Compound & System & Theory & Remark & ω$_{harm}$ [1/cm] & Harmonic vibrational frequency upon H-to-D isotopic substitution [1/cm] \\
\hline
hydroxylated α-cristobalite SiO$_2$(101) (single silanols, 4.9 OH/nm²) & band of the O-H stretch of weakly hydrogen-bonded OH bonded to Hf and Si (one mode per cell) at the reacting site after the step O-HfCl3* + MeOH → O-HfCl2(OMe)* + HCl (earlier: HfCl4 binds at O-H and loses Cl as HCl), 1.6 nm² supercell & r2SCAN+rVV10 & such values missed their lab check in r2SCAN+rVV10; the product may have lower forms & 3638 & 2649 \\